Computed values

tetragonal Sc₃Pt₂Au [P4/mmm, #123], neutral scandium on the platinum site, 24 atoms/cell | DFT (PBEsol) (remark: doubtful: the average over energy may be far from the value at the Fermi level itself, and can even change the other way) | mean density of states in a window of roughly ±0.4 eV centred on EF: 0.802 states/eV per atom
tetragonal Ni₅InTe [P4/mmm, #123], neutral vacant nickel site (12-fold site), 28 atoms/cell | DFT (PBEsol) | mean density of states in a window of roughly ±0.4 eV centred on EF: 0.605 states/eV per atom